crystal & symmetry & system & functional & remark & electron effective mass [m0] \\
\hline
SrIn2P2 & P63/mmc & - & PBEsol & doubtful: the gap is so narrow that the bands may be inverted & 0.06 \\
LiZnN & P2$_1$/c & - & PBEsol & - & 0.14 \\
BN & P6$_3$/mmc & +3.6% (0001) biaxial strain & r2SCAN & - & 0.57 \\
RbPbI$_2$Br & Pmmm & - & SCAN & - & 0.24 \\
BaSrTi2O6 & Amm2 & on the lattice of BaSrHf2O6 & PBEsol & - & 1.10 \\
LaAgTi$_2$O$_6$ & P4/mmm & +2.4% (001) biaxial strain & PBEsol+U & doubtful & 0.72 \\
WMoTe$_4$ & - & 2D slab, +1.6% in-plane biaxial strain & PBE & - & 0.39 \\
Y$_2$Se$_2$Te & I$\bar{4}$m2 & - & mBJ & - & 0.31 \\
InGaScAlO$_6$ & R3 & +1% strain along [0001], no Poisson relaxation & LDA & - & 0.35 \\
Pb$_2$LaNbO$_6$ & C2/m & - & AM05 & - & 0.35 \\
CaSrTi$_2$O$_6$ & P4mm & - & PBE & doubtful & 0.66 \\
Hf3Zr3Ge2O16 & C2 & - & PBE & doubtful & 1.35 \\